Simulation summary

wurtzite GaN in P63mc, hexagonal, arsenic dopant on a nitrogen site (As(N)), charge +1, spin 1/2, about C1 symmetry, nucleus: Ga with 3 N at 1.92 to 1.93 Å and 1 As at 2.29 Å, 2.29 Å from the atom with the most spin
functional: r2SCAN on HSE06 geometries
remark: the isotropic part lacks core polarization; in a test radical the isotropic part was over 25% off the all-electron value
Fermi contact term for ⁶⁹Ga: -41.8 MHz
⁶⁹Ga anisotropic hyperfine parameter b (A∥ = a + 2b): -2.03 MHz

β-Ga2O3, oxygen self-interstitial complexed with a silicon dopant on a gallium site (O(i)–Si(Ga)), charge 0, spin 1/2, on the Ga site with 4 O at a mean 1.84 Å, about C1 symmetry, nucleus: Ga with 6 O at 1.92 to 2.09 Å, 3.38 Å from the atom with the most spin
functional: r2SCAN on HSE06 geometries
remark: this charge is never the stable one; the isotropic part lacks core polarization; in a test radical the isotropic part was over 25% off the all-electron value
Fermi contact term for ⁶⁹Ga: -26.3 MHz
⁶⁹Ga anisotropic hyperfine parameter b (A∥ = a + 2b): 0.90 MHz

zinc-blende GaAs in F-43m, cubic, missing gallium atom (v(Ga)), charge -2, spin 1/2, about C3v symmetry, nucleus: Ga with 4 As at 2.43 to 2.48 Å, 4.61 Å from the atom with the most spin, mean of 6 alike
functional: PBEsol on HSE06 geometries
remark: sensitive to the k-mesh; rough, as it's sensitive to the k-mesh; the isotropic part lacks core polarization
Fermi contact term for ⁶⁹Ga: -5.27 MHz
⁶⁹Ga anisotropic hyperfine parameter b (A∥ = a + 2b): -0.17 MHz

InGaZnO4 in P2/m, Al on Zn's site next to N on O's site, Ga and Zn ordered in rows, charge +1, spin 1/2, on the O site with 2 Ga and 2 Zn at a mean 2.03 Å, about Cs symmetry, nucleus: Ga with 4 O at 1.87 to 2.17 Å and 1 N at 1.96 Å, 1.96 Å from the atom with the most spin, mean of 2 alike
functional: DD-PBE0 on HSE06 geometries
remark: the isotropic part lacks core polarization
Fermi contact term for ⁶⁹Ga: -109 MHz
⁶⁹Ga anisotropic hyperfine parameter b (A∥ = a + 2b): -1.52 MHz

cubic GaP, oxygen dopant on a phosphorus site (O(P)), charge 0, spin 1/2, about C3v symmetry, nucleus: Ga with 3 P at 2.36 Å, with the most spin
functional: r2SCAN on HSE06 geometries
remark: the isotropic part lacks core polarization; in a test radical the isotropic part was over 25% off the all-electron value
Fermi contact term for ⁶⁹Ga: 1628 MHz
⁶⁹Ga anisotropic hyperfine parameter b (A∥ = a + 2b): 81.2 MHz